1. H2O2 adsorbed on bare TiN(111), ending in Ti, coverage 1.08 per nm², reacted: split into 2 × OH (on Ti), 1 O-O bond opened: rev-vdW-DF2 (remark: the same calculation in r2SCAN+rVV10 missed its lab check; may include a change of the slab's magnetic state) E<sub>ads</sub> for reactive adsorption from the gas phase (negative if exothermic) -8.83 eV
2. O2 adsorbed on GaN(0001), with NH2 on three in four of the top Ga atoms and NH3 on the rest, coverage 0.95 per nm², intact: HSE06-D3//r2SCAN+rVV10 (remark: not checked against measurements; the slab has an unscreened polarization field) ΔE<sub>ads</sub> (negative means binding) -0.08 eV
3. Al<sub>8</sub>Mo<sub>3</sub> (space group C2/m), jump of one matrix aluminum atom into an adjacent vacant aluminum site, Al(4i, NN Al at 2.65 Å) → Al(4i, NN Al at 2.68 Å), jump distance 2.69 Å, fractional displacement (0.04, -0.5, -0.19), cell angle β = 101°: r2SCAN + a wind-force scattering model (remark: this method missed its lab check; the scattering model may not suit this case; may be far off, as the crystal has few carriers; the calculated sign isn't robust; its sign is often wrong in transition metals) wind effective valence times resistivity, K, with the current parallel to the atomic jump (negative sign for a wind force along the electron flow) -824 uOhm cm
4. dissociative electron attachment to gas-phase BiF yielding F⁻ and Bi: CCSD(T)//ωB97X-D3(BJ) (remark: not checked against measurements) thermochemical threshold E<sub>th</sub>(0 K) 0.51 eV
5. gaseous 1-methoxy-2-methyl-2-propanol (Hmmp), C atom (bonded to O and 3 C), isolated molecule: r2SCAN on r2SCAN+rVV10 geometries ground-state Bader charge of C 0.58 e, Bader charge on core-ionised C, counting the hole's positive charge -0.55 e
6. freestanding monolayer 2H-MoSe<sub>2</sub> with SH at the Se site: r2SCAN+rVV10 preferred charge state when the Fermi level lies at the middle of the band gap 1 e
7. gaseous SiHFI, name: fluoroiodosilyl radical: ωB97M-V//ωB97X-D3(BJ) (remark: not checked against measurements) vertical ionization energy 8.65 eV, vertical electron affinity 1.59 eV, adiabatic electron affinity EA_ad 2.48 eV, anion vertical detachment energy 3.03 eV
8. bare Ru(0001), reaction [C2H2N3]H* + Hf(NMe2)4 → [C2H2N3]Hf(NMe2)3* + HNMe2 (Hf(NMe2)4 = tetrakis(dimethylamido)hafnium) at a full inhibitor layer of 1,2,4-triazole (bound by triazole → C2H3N3*; 3.8 per nm²), less one molecule per cell,, 1.57 nm² cell: rev-vdW-DF2//r2SCAN+rVV10 (remark: not checked against measurements; the separated products may be too high) reaction energy to the fully separated products, referenced to the separated reactants -1.35 eV
9. elemental tantalum (space group Im-3m), substitutional Ir solute on the Ta site at a coherent (112) twin boundary, laterally displaced from the ideal structure: r²SCAN QTAIM charge of Ir in the site adjacent to the fault plane -1.93 e, distance between iridium and its closest atom, for Ir on the site nearest the fault plane 2.774 Å, Bader charge on Ir in the bulk-like region far from the fault -1.98 e, Ir nearest-neighbour distance far from the fault plane 2.815 Å, relaxation volume at a bulk-like site far from the fault plane -5.6 Å3
10. amorphous Al<sub>2</sub>O<sub>3</sub> surface with an OH density of 7.2 nm⁻², reaction [C4H12NSi]* + Mo(MeCp)(CO)2(NO) → [C4H12NSi]Mo(MeCp)(CO)(NO)* + CO (Mo(MeCp)(CO)2(NO) = dicarbonyl(methylcyclopentadienyl)(nitrosyl)molybdenum) at a full inhibitor layer of bis(dimethylamino)dimethylsilane (bound by SiMe2(NMe2)2 + H* → SiC4H12N* + C2H7N; 1.8 per nm²), less one molecule per cell,, in-plane cell area 1.11 nm², pressure of the gas 10 Pa: transition-state theory on HSE06-D3(BJ)//r2SCAN+rVV10 (remark: not checked against measurements; an unconfirmed saddle; one patch of a glass that a learned potential made; the slab has a lower form; with estimated vibrations) log10 k<sub>fwd</sub> (k<sub>fwd</sub> in s⁻¹, adsorbed reactant) at 250 °C -8.6
11. dicobalt hexacarbonyl tert-butylacetylene adsorbed on bare bixbyite In2O3(111), undissociated, 0.56 molecules/nm²: r2SCAN+rVV10 (remark: not checked against measurements; at best metastable, as a reacted form is lower in r2SCAN+rVV10; a bond of the surface opens) ΔE<sub>ads</sub> (negative means binding) -1.77 eV
12. process HCl + W(O)<sub>2</sub>(OH)(OW(O)<sub>2</sub>(OH)) → W(O)<sub>2</sub>Cl(OH) + W(O)<sub>2</sub>(OH)<sub>2</sub> in the aqueous phase, 1 M undissociated species in pure water, implicit solvent only: DLPNO-CCSD(T)/CBS//B3LYP-D4 plus ωB97M-V/SMD solvation (remark: checked against only a few measurements) free energy of reaction ΔG<sub>r</sub> (T = 25 °C) 2.2 kJ mol⁻¹